Calculated properties

| Crystal | Symmetry | System | Method | Remark | Result |
|---|---|---|---|---|---|
| MgO | - | oxygen vacancy, most favourable atomic arrangement for each defect charge | DFT (r2SCAN) | the supercell may bias an open shell's anisotropy; not checked against measurements | one third of the trace of the isotropic elastic dipole tensor, Tr(P)/3, in the +1 charge state with the Fermi energy at the valence-band edge (positive if the defect expands the lattice) 2.8 eV |
| formation of Al(CH3)2* and CH3* from Al(CH3)3* on the Al/Sc-terminated (111) facet of Al3Sc already carrying 10.3 Sc adatoms per nm² | - | cell cross-section 1.16 nm^2 | rev-vdW-DF2 | this method missed its lab check on clean surfaces' barriers; the surface itself rearranges; the program warned about an electronic state; the barrier may be too high, as the path starts above the reactants' lowest state | Ea from the adsorbed reactant 0.51 eV |
| AlP | F-43m | extrinsic stacking fault on (111) | DFT (r2SCAN) | - | excess volume per unit fault area, ΔV/A 0.018 Å; potential energy offset for electrons across the fault, cation-face side minus anion-face side 0.066 eV |
| gas-phase reaction MoOCl4 + HOSiH2OSiH2OH → MoO(OSiH2OSiH2OH)Cl3 + HCl | - | path: proton relay through the neighboring OH; second reactant: a molecular model of a pair of neighbouring silanols; surface modeled: silica | transition-state theory with Eckart tunneling on PBE0-D3(BJ)//ωB97X-D3(BJ) | not checked against measurements; the direct proton transfer may be lower | log10 of the high-pressure-limit rate constant (cm³ molecule⁻¹ s⁻¹) at 100 °C -17.1; log10 of the high-pressure-limit rate constant (cm³ molecule⁻¹ s⁻¹) at 200 °C -17.1; log10 of the high-pressure-limit rate constant (cm³ molecule⁻¹ s⁻¹) at 300 °C -17.0; log10 of the high-pressure-limit rate constant (cm³ molecule⁻¹ s⁻¹) at 400 °C -17.0 |
| a-HfO2 with a surface OH coverage of 6.7 per nm² | - | tetrakis(ethylmethylamido)hafnium adsorbed on a full inhibitor layer of trimethoxy(propyl)silane (bound by Si(nPr)(OMe)3 + H* → SiC5H13O2* + CH4O; 2.5 per nm²), less one molecule per cell,, 1.19 nm² supercell, gas pressure 10 Pa | transition-state theory on optB88-vdW//r2SCAN+rVV10 | not checked against measurements; crowded by its periodic images; one patch of a glass that a learned potential made; with estimated vibrations | log10 of the fractional coverage of physisorbed or chemisorbed intact molecules in equilibrium with the gas at 250 °C, not counting reactions -4.6 |
| the gas-phase abstraction RhF6 + CH3 → RhF5 + CH3F | - | - | ωB97M-V//ωB97X-D3(BJ) | this method missed its lab check on transition metals' reaction enthalpies | enthalpy change from reactants to products at 298 K -316.1 kJ/mol; Gibbs free energy of reaction at 100 °C and 1 bar -328.1 kJ/mol; Gibbs free energy of reaction at 200 °C and 1 bar -330.7 kJ/mol; Gibbs free energy of reaction at 300 °C and 1 bar -332.9 kJ/mol; Gibbs free energy of reaction at 400 °C and 1 bar -334.8 kJ/mol |
| an SnS-type monolayer of SnS | - | at -2% strain along the armchair axis with the other axis held, relaxed from a polar start | DFT (LDA) | not checked against measurements; it has no polar well | armchair lattice constant 3.947 Å; zigzag lattice parameter azz 4.001 Å; vertical distance between the topmost and bottommost atoms 2.96 Å; armchair component of the polar cation displacement -0.002 Å; 2D stress in the armchair direction (tensile positive) -0.53 N/m; zigzag 2D stress σ_zig (positive = tensile) -0.19 N/m |
| H-Ge(100) surface (2×1, 1 H on each dimer atom) | - | etch step (*Ge)2GeF2 + HF(g) → (*Ge)GeF3 + *GeH (HF breaking the Ge-Ge back bond; once the site has reacted with 1 HF), supercell cross-section 1.28 nm² | r2SCAN+rVV10 | - | Ge-F distance at the transition state (a bond that the reaction forms) 1.96 Å; Ge-H distance at the transition state (a bond that the reaction forms) 1.81 Å; scissile F–H bond length in the transition structure 1.17 Å; TS bond distance of the Ge–Ge bond cleaved in the reaction 3.02 Å; lower limit of the transition-state imaginary vibrational frequency 780 cm^-1 |
| amorphous SiO2 surface with 4.1 OH nm⁻² | - | etch step (*O)3Si(OH) + HF(g) → (*O)3SiF + H2O(g) (HF replacing OH), Si site, starting Si-O bonds (Å): 1.59, 1.61, 1.64, 1.65, cell 1.45 nm² | ωB97M-V//r2SCAN+rVV10 with a CCSD(T) cluster correction | r2SCAN+rVV10 missed its lab check on barriers; a lower path may exist; one patch of a glass that a learned potential made; one site of one small amorphous model; the surface is metastable, as it has a lower form | energy barrier from the adsorbed state 1.63 eV; TS energy relative to separated reactants 1.03 eV; reverse barrier from the adsorbed products 1.85 eV |
| bare Cu(111) slab | - | MoO2Cl2 adsorbed on a full inhibitor layer of acetic acid (bound by AcOH → C2H3O2* + ½ H2; 6.7 per nm²), less one molecule per cell,, simulation cell cross-section 1.48 nm² | transition-state theory on rev-vdW-DF2//r2SCAN+rVV10 | not checked against measurements; it binds more strongly between the inhibitors; rates may be too high at low temperature; with estimated vibrations | log10 of the rate coefficient for molecular desorption in s⁻¹ at 250 °C 12.9 |
| the aqueous cleavage of the Si-Cl bond of Si(OSiH3)3-Cl (a cluster model of SiO2 with leftover Cl) by water (helped by HF) | - | 3 further explicit waters, etchant at 1 mol/L, associative path | ωB97M-V/SMD//B3LYP-D4 | this method missed its lab check | relative electronic energy of the pre-reactive complex (separated reactants set to zero) -33.1 kJ/mol; Eel(TS1, Si-O formation) − Eel(separated reactants) -19.8 kJ/mol; electronic energy of the intermediate (IM, adduct) relative to the separated-reactant asymptote -30.2 kJ/mol; electronic energy of TS2 (Si-Cl bond cleavage and H transfer) relative to the separated reactants -30.0 kJ/mol; electronic energy of the post-reaction complex with respect to the separated reactants -73.9 kJ/mol |
| O vacancy occupied by two H in amorphous In-Ga-Zn oxide with In:Ga:Zn = 3:2:1 | - | average over sites | hybrid DFT (HSE06) | a learned potential made the glass; not checked against measurements | reaction energy per H atom for vacancy filling by H2 gas (negative if favourable), vacancy charge 0 empty and 0 filled, EF at the conduction band minimum 0.14 eV; reaction energy per H atom for vacancy filling by H2 gas (negative if favourable), vacancy charge +2 empty and 0 filled, EF at the conduction band minimum 0.21 eV |
| amorphous In-Ga oxide (In:Ga = 2:1) | - | O atom (neighbours Ga at 1.90 Å (which has 5 O), Ga at 1.99 Å (4 O), In at 2.13 Å (6 O), In at 2.43 Å (6 O); 2.79 Å from the defect) at an O vacancy (charge +2; the missing O was bonded to 1 In and 2 Ga; nearest metals Ga at 2.3 Å, Ga at 2.4 Å, In at 2.4 Å, Ga at 3.1 Å and Ga at 3.1 Å) | r2SCAN ΔSCF | not checked against measurements; a learned potential made the glass; the structure isn't a minimum in HSE06; includes a lasting rearrangement of the glass; without the cell's charged background, about 0.2 eV higher per unit of positive charge | O 1s core-level shift (CLS) from the mean O binding energy in the pristine film 0.56 eV |
| diamond cubic Si | Fd-3m | interstitial C next to interstitial H, in its lowest form at each charge | hybrid DFT (HSE06) | - | lowest principal value of the elastic dipole tensor for q = +1, EF = E_VBM (positive = expansive) -2.6 eV; P2 (principal elastic dipole components ordered P1 ≤ P2 ≤ P3, positive = expansive), q = +1, EF = E_VBM 6.9 eV; largest eigenvalue of the defect force-dipole tensor at charge +1, with the Fermi level at the valence band edge (positive when the defect expands the lattice) 15.5 eV |
| the reaction Ir(MeCp)(chd)* → Ir(cyclo[CH2CHCHCHCHCH])(MeCp)* + H* on Ir(111) precovered with 5.0 O per nm² | - | 1.61 nm² cell, chd: 1,3-cyclohexadiene | r2SCAN+rVV10//rev-vdW-DF2 | the same calculation in rev-vdW-DF2 missed its lab check on clean surfaces' barriers | Ea from the adsorbed reactant 0.47 eV; ETS(covered) − ETS(clean), both relative to the gas phase -0.32 eV |
| In-substituted wurtzite Al0.83Sc0.17N (8.33% cation-site substitution) | - | fully relaxed Al36Sc8In4N48 supercell, one special quasi-random structure | r2SCAN+rVV10 | - | cell volume normalised by the number of cation sites 22.65 Å³; lattice constant ratio (c/a) 1.578; mean u parameter 0.3859 |